We ran PBEsol on TaNbAsP in Imm2 and found that its atomic volume is 16 Å³/atom.